[HSE06] α-germanium monoselenide (space group Pnma), Zn at the Ge position, chemical potentials referenced to the elemental phases (remark: not checked against measurements): formation energy with Fermi level in mid gap = -0.56 eV, most stable charge with Fermi level in mid gap = 0.00 e, formation energy with Fermi level at valence band top (charge 0) = -0.56 eV, formation energy with Fermi level at valence band top (charge -2) = 1.90 eV
[HSE06] 4H-silicon carbide (space group P6_3mc), Rh at the Si position, Wyckoff 2b, 4 × C at ⟨d⟩ = 1.89 Å, all Δμ = 0 relative to the elements (remark: a hybrid suits this metal reservoir poorly; not checked against measurements): formation energy with Fermi level in mid gap = 4.34 eV, most stable charge with Fermi level in mid gap = 1 e, formation energy with Fermi level at valence band top (charge +1) = 2.77 eV, formation energy with Fermi level at valence band top (charge 0) = 4.35 eV, formation energy with Fermi level at valence band top (charge -1) = 6.50 eV, formation energy with Fermi level at valence band top (charge -2) = 9.13 eV
[r²SCAN with HSE06 band edges] ferroelectric orthorhombic zirconium oxide, Ni at the Zr position, chemical potentials referenced to the elemental phases (remark: not checked against measurements): formation energy with Fermi level in mid gap = 8.30 eV, most stable charge with Fermi level in mid gap = -2 e
[r²SCAN+rVV10 with HSE06 band edges] 1T-hafnium disulphide (space group P-3m1), O at the S position, chemical potentials referenced to the elemental phases (remark: not checked against measurements): formation energy with Fermi level in mid gap = -2.41 eV, most stable charge with Fermi level in mid gap = 0.00 e
[HSE06] sinoite (disilicon dinitride oxide), B in an interstitial position, chemical potentials referenced to the elemental phases (remark: a lower state may be missing; not checked against measurements): formation energy with Fermi level in mid gap = 4.60 eV, most stable charge with Fermi level in mid gap = -1 e, formation energy with Fermi level at valence band top (charge +3) = -1.08 eV, formation energy with Fermi level at valence band top (charge +2) = 0.28 eV, formation energy with Fermi level at valence band top (charge +1) = 2.16 eV, formation energy with Fermi level at valence band top (charge 0) = 4.67 eV
[r²SCAN+rVV10 with HSE06 band edges] tungstenite (tungsten disulphide) (space group P6_3/mmc), Ni at the W position, chemical potentials referenced to the elemental phases (remark: a lower state may be missing; not checked against measurements): formation energy with Fermi level in mid gap = 4.35 eV, most stable charge with Fermi level in mid gap = -1 e
[r²SCAN with HSE06 band edges] zincblende Ge0.5Si0.5, Pt at the Si position, chemical potentials referenced to the elemental phases (remark: not checked against measurements): formation energy with Fermi level in mid gap = 0.73 eV, most stable charge with Fermi level in mid gap = 0.00 e
[rev-vdW-DF2 with HSE06 band edges] h-BN (space group P63/mmc), Ni on B's site, with the pure elements as reservoirs (remark: not converged with the cell's size; not checked against measurements): formation energy with Fermi level in mid gap = 7.06 eV, most stable charge with Fermi level in mid gap = -1 e
[rev-vdW-DF2 with HSE06 band edges] hafnon (hafnium orthosilicate), In at the Si position, chemical potentials referenced to the elemental phases (remark: not converged with the cell's size; not checked against measurements): formation energy with Fermi level in mid gap = 6.70 eV, most stable charge with Fermi level in mid gap = -1 e
[rev-vdW-DF2 with HSE06 band edges] zinc-blende GaAs (space group F-43m), Sb on As's site, with the pure elements as reservoirs (remark: not checked against measurements): formation energy with Fermi level in mid gap = 0.77 eV, most stable charge with Fermi level in mid gap = 0.00 e
[rev-vdW-DF2 with HSE06 band edges] hexagonal molybdenum ditelluride, As at the Mo position, chemical potentials referenced to the elemental phases (remark: not checked against measurements): formation energy with Fermi level in mid gap = 2.80 eV, most stable charge with Fermi level in mid gap = -1 e
[HSE06] ordered In0.125Al0.875N (space group Cm), Sb at the In position, ordered compound, μ_i set to the pure elements (remark: not checked against measurements): formation energy with Fermi level in mid gap = 1.71 eV, most stable charge with Fermi level in mid gap = 2 e, formation energy with Fermi level at valence band top (charge +2) = -2.84 eV, formation energy with Fermi level at valence band top (charge +1) = 0.36 eV, formation energy with Fermi level at valence band top (charge 0) = 3.59 eV, formation energy with Fermi level at valence band top (charge -1) = 8.14 eV
[HSE06] PbZrO3 (space group Pbam), P on Zr's site, with the pure elements as reservoirs (remark: a hybrid suits this metal reservoir poorly; not checked against measurements): formation energy with Fermi level in mid gap = 4.21 eV, most stable charge with Fermi level in mid gap = 1 e, formation energy with Fermi level at valence band top (charge +1) = 2.27 eV, formation energy with Fermi level at valence band top (charge -1) = 8.88 eV
[r²SCAN with HSE06 band edges] bixbyite In2O3 (space group Ia-3), Rh on In's site, on the 8a site with 6 O neighbours at a mean 2.18 Å, with the pure elements as reservoirs (remark: not checked against measurements): formation energy with Fermi level in mid gap = 2.08 eV, most stable charge with Fermi level in mid gap = 1 e
[HSE06] In4AsP3 (space group P-43m), interstitial Ta, an ordered alloy, with the pure elements as reservoirs (remark: a lower state may be missing; a hybrid suits this metal reservoir poorly; not checked against measurements): formation energy with Fermi level in mid gap = 3.29 eV, most stable charge with Fermi level in mid gap = 2 e, formation energy with Fermi level at valence band top (charge +4) = 1.18 eV, formation energy with Fermi level at valence band top (charge +3) = 1.57 eV, formation energy with Fermi level at valence band top (charge +2) = 2.14 eV, formation energy with Fermi level at valence band top (charge +1) = 3.19 eV
[r²SCAN with HSE06 band edges] CuAu-I Ga0.5Al0.5As, Cu at the Ga position, ordered compound, μ_i set to the pure elements (remark: not checked against measurements): formation energy with Fermi level in mid gap = 1.85 eV, most stable charge with Fermi level in mid gap = -2 e
[r²SCAN with HSE06 band edges] zincblende zinc(II) selenide (space group F-43m), C at the Zn position, chemical potentials referenced to the elemental phases (remark: not checked against measurements): formation energy with Fermi level in mid gap = 6.74 eV, most stable charge with Fermi level in mid gap = 0.00 e
[HSE06] cubic yttrium(III) oxide (space group Ia-3), Si at the Y position, 24d site, coordinated by 6 O at 2.28 Å on average, elemental reservoirs (remark: a hybrid suits this metal reservoir poorly; not checked against measurements): formation energy with Fermi level in mid gap = 3.46 eV, most stable charge with Fermi level in mid gap = 1 e, formation energy with Fermi level at valence band top (charge +1) = 0.63 eV
[HSE06] ordered In0.75Al0.25As (space group P-43m), P at the Al position, ordered compound, μ_i set to the pure elements (remark: not checked against measurements): formation energy with Fermi level in mid gap = 2.63 eV, most stable charge with Fermi level in mid gap = 2 e, formation energy with Fermi level at valence band top (charge +2) = 1.59 eV, formation energy with Fermi level at valence band top (charge +1) = 2.30 eV, formation energy with Fermi level at valence band top (charge 0) = 3.23 eV
[HSE06] cubic boron arsenide (space group F-43m), Ru at the B position, chemical potentials referenced to the elemental phases (remark: a hybrid suits this metal reservoir poorly; not checked against measurements): formation energy with Fermi level in mid gap = 2.58 eV, most stable charge with Fermi level in mid gap = 1 e, formation energy with Fermi level at valence band top (charge +1) = 1.67 eV, formation energy with Fermi level at valence band top (charge 0) = 2.58 eV, formation energy with Fermi level at valence band top (charge -1) = 4.05 eV
[HSE06] hexagonal germanium oxide, C in an interstitial position, chemical potentials referenced to the elemental phases (remark: a lower state may be missing; not checked against measurements): formation energy with Fermi level in mid gap = 3.34 eV, most stable charge with Fermi level in mid gap = 0.00 e, formation energy with Fermi level at valence band top (charge +2) = -2.37 eV, formation energy with Fermi level at valence band top (charge 0) = 3.34 eV
[HSE06] wurtzite aluminum nitride, Cd at the Al position, chemical potentials referenced to the elemental phases (remark: not checked against measurements): formation energy with Fermi level in mid gap = 4.90 eV, most stable charge with Fermi level in mid gap = -1 e, formation energy with Fermi level at valence band top (charge +1) = 6.34 eV, formation energy with Fermi level at valence band top (charge 0) = 6.72 eV, formation energy with Fermi level at valence band top (charge -1) = 7.70 eV
[HSE06] cubic strontium titanium oxide (space group Pm-3m), In at the Sr position, chemical potentials referenced to the elemental phases (remark: not checked against measurements): formation energy with Fermi level in mid gap = 4.40 eV, most stable charge with Fermi level in mid gap = 1 e, formation energy with Fermi level at valence band top (charge +1) = 2.73 eV, formation energy with Fermi level at valence band top (charge -1) = 8.49 eV
[HSE06] GaAl7N8 (space group Cm), interstitial Ti, an ordered alloy, with the pure elements as reservoirs (remark: a lower state may be missing; a hybrid suits this metal reservoir poorly; not checked against measurements): formation energy with Fermi level in mid gap = 4.96 eV, most stable charge with Fermi level in mid gap = 2 e, formation energy with Fermi level at valence band top (charge +4) = -3.19 eV, formation energy with Fermi level at valence band top (charge +3) = -2.32 eV, formation energy with Fermi level at valence band top (charge +2) = -0.27 eV, formation energy with Fermi level at valence band top (charge +1) = 3.49 eV